First-principles data

Crystal  Method  Formation energy per atom [eV/atom]
CuAu-type InGaP2  PET-OMat-S (machine-learned potential)  -0.30